DFT results

Crystal & Space group & Functional & Remark & Energy of mixing from PbSnSSe and PbSnSTe in the R-3m structure [meV/atom] \\
\hline
Pb2Sn2S2TeSe & C2/m & HSE06 & doubtful: it includes the strain energy of another functional's geometry & 7.037 \\